Computed values

| Compound | Symmetry | Case | Theory | Remark | Result | experimental value |
|---|---|---|---|---|---|---|
| ordered MoSe0.5Te1.5 | P-6m2, no. 187 | biaxially strained by -1% in the (0001) plane | rev-vdW-DF2 | doubtful | directionally averaged hole effective mass (harmonic mean) 1.744 m_e | - |
| rock-salt AgBr | - | - | GFN1-xTB (tight binding) | doubtful | directionally averaged hole effective mass (harmonic mean) 0.695 m_e | hole mass 1.71 m_e (single crystal, polaron mass; one of two values from band anisotropy, cyclotron resonance) |
| orthorhombic VCrO4 | Cmcm, no. 63 | under uniaxial strain of -0.5% in the [001] direction | SCAN | doubtful | directionally averaged hole effective mass (harmonic mean) 2.088 m_e | - |
| InGaS2 | P-6m2 | - | r2SCAN+D3(BJ)-ATM | - | directionally averaged hole effective mass (harmonic mean) 0.523 m_e | - |
| ScSnSbTe4 | - | 2D slab | GGA-PBE | - | directionally averaged hole effective mass (harmonic mean) 0.198 m_e | - |
| SnHfSrPbO6 | Pmmm, no. 47 | 3 GPa | SCAN | doubtful | directionally averaged hole effective mass (harmonic mean) 1.527 m_e | - |
| PbSnBr4 | P2/m, no. 10 | - | LDA | - | directionally averaged hole effective mass (harmonic mean) 0.900 m_e | - |
| ZrPtS4 | P2/m | +1% uniaxial strain along [010] | PBE+D3(BJ) | - | directionally averaged hole effective mass (harmonic mean) 0.513 m_e; ΔE vs. the undeformed cell 0.885 meV atom⁻¹; axial stress under uniaxial loading (tensile positive) 1.475 GPa | - |
| NaAgLi2H8N4 | C2 | +3.6% uniaxial strain along [001], other dimensions held | GGA-PBEsol | - | directionally averaged hole effective mass (harmonic mean) 1.742 m_e; ΔE vs. the undeformed cell 0.409 meV atom⁻¹; axial stress under uniaxial loading (tensile positive) 0.771 GPa | - |
| SnCa2O4 | Pbam, no. 55 | - | SCAN | doubtful | directionally averaged hole effective mass (harmonic mean) 1.979 m_e | - |
| α-GeTe | R3m, no. 160 | - | WC | - | directionally averaged hole effective mass (harmonic mean) 0.140 m_e | hole mass 0.3 m_e (2e+20 carriers per cm³, density-of-states) |
| ordered GaP0.5As0.5 | Pmn21, no. 31 | +2% (001) biaxial strain, out-of-plane dimension fixed | GGA-PBEsol | - | directionally averaged hole effective mass (harmonic mean) 0.120 m_e; ΔE vs. the undeformed cell 8.873 meV atom⁻¹; direction-averaged in-plane stress σ_ip (positive for tension) 3.199 GPa | - |
| MgZnSn2O6 | R3 | -0.75% biaxial strain in the (0001) plane | r2SCAN+D3(BJ) | - | directionally averaged hole effective mass (harmonic mean) 2.057 m_e | - |
| KCu2NbSe4 | Ama2 | - | SCAN | doubtful | directionally averaged hole effective mass (harmonic mean) 0.931 m_e | - |
| BiBaO2Cl | Cmcm, no. 63 | biaxially strained by -1% in the (001) plane | LDA | - | directionally averaged hole effective mass (harmonic mean) 2.383 m_e; ΔE vs. the undeformed cell 1.287 meV atom⁻¹; direction-averaged in-plane stress σ_ip (positive for tension) -1.028 GPa | - |
| CdPb3O4 | P4mm | - | PBE+D3(BJ) | doubtful | directionally averaged hole effective mass (harmonic mean) 0.970 m_e | - |
| nitratine (NaNO3) | R-3c, no. 167 | under uniaxial strain of +0.5% in the [11-20] direction | GGA-PBE | doubtful | directionally averaged hole effective mass (harmonic mean) 7.045 m_e | - |
| β-Si3N4 | P63/m, no. 176 | 6 GPa | GFN1-xTB (tight binding) | - | directionally averaged hole effective mass (harmonic mean) 1.635 m_e | - |
| MgCdZn2S4 | P3m1 | +0.75% biaxial strain in the (0001) plane | mBJ | - | directionally averaged hole effective mass (harmonic mean) 0.795 m_e | - |
| GeSiO4 | P321 | - | r²SCAN | doubtful | directionally averaged hole effective mass (harmonic mean) 2.166 m_e | - |
| Zr2PbBaO6 | Amm2, no. 38 | biaxially strained by -2% in the (100) plane | GGA-PBEsol | doubtful | directionally averaged hole effective mass (harmonic mean) 1.400 m_e | - |
| AlBi2ScO6 | R3, no. 146 | - | GGA-PBEsol | - | directionally averaged hole effective mass (harmonic mean) 1.010 m_e | - |
| CaZn3O4 | Amm2 | -1% biaxial strain in the (010) plane | mBJ | - | directionally averaged hole effective mass (harmonic mean) 1.221 m_e | - |
| ordered GeS0.125Se0.375Te0.5 | Pm, no. 6 | - | GLLB-SC | - | directionally averaged hole effective mass (harmonic mean) 0.266 m_e | - |